Computed values

Task: estimate the SevenNet-l3i5 (machine-learned potential) result for IrNiSi4 in R-3m (at 2.5 GPa).
Answer: volume per atom 14.3 Å^3/atom